DFT results

## gaseous SiMe3I, name: iodotrimethylsilane
ωB97M-V without VV10//ωB97X-D3(BJ) results
remark: not checked against measurements
mean electronic polarisability at zero frequency: 14.8 Å^3

## gaseous CrOF3, name: trifluorooxochromium
ωB97M-V without VV10//ωB97X-D3(BJ) results
remark: not checked against measurements
mean electronic polarisability at zero frequency: 5.42 Å^3